First-principles data

crystal & space group & system & method & remark & result \\
\hline
ZnTl2Cl2 & I4/mmm & - & DFT (PBEsol) & - & calculated band gap 1.9 eV \\
HfSi2GeO8 & Cmm2, No. 35 & under an applied pressure of 4.5 GPa & DFT (PBEsol) & - & calculated band gap 2.7 eV \\
MgCd2ZnSe4 & Amm2, No. 38 & - & DFT (r2SCAN) & - & electron effective mass 0.13 electron masses \\
C6H4ClNO2 & P1 & at 1 GPa & HSE06+D3(BJ) & without LO-TO splitting & highest zone-center phonon 3256 cm⁻¹ \\
Ti4GeC2S & P-6m2 & on the lattice of Hf4GeC2S & DFT (r2SCAN) & - & mean distance to the nearest neighbour 2.377 Å; mean distance from the Ti site to its 3 nearest neighbours 2.230 Å \\
MgTlSbCl6 & P312, No. 149 & - & mBJ & - & hole mass (harmonic mean over directions) 1.998 m_e \\
Al4PAs2Sb & I-4, No. 82 & - & PET-OMAD-S (machine-learned potential) & - & bulk modulus 66 GPa \\
ScCu5 & F-43m, No. 216 & - & DFT (PBEsol) & without LO-TO splitting & highest zone-center phonon 362 cm⁻¹ \\
Sc2ZnAl3 & R-3m, No. 166 & +1.5% biaxial strain parallel to (0001) & DFT (r2SCAN) & - & density of states within about 0.2 eV of the Fermi level 0.670 states/eV per atom; energy relative to the unstrained cell 5.385 meV/atom; mean in-plane stress, positive in tension 3.132 GPa \\
Pd3Cu2Ag & P-3m1, No. 164 & - & RPA@r2SCAN & - & formation energy -0.1 eV per atom \\
Ti2Al3 & P4/m, No. 83 & - & AM05 & - & density of states within about 0.2 eV of the Fermi level 0.616 states/eV per atom \\
Al2SiGeTe6 & Cm & - & r2SCAN+rVV10 & - & density 5.169 g/cm³; mean distance to the nearest neighbour 2.557 Å; lattice constant a 6.890 Å; lattice constant b 11.94 Å; lattice constant c 7.537 Å; β of the conventional cell 107.6 ° \\